Calculated properties

Task: estimate the r2SCAN+rVV10 result for Ir2SeSF2 (#6).
Answer: ΔH_mix relative to IrSF (R3m) and IrSeF (R3m) 0.165 meV atom⁻¹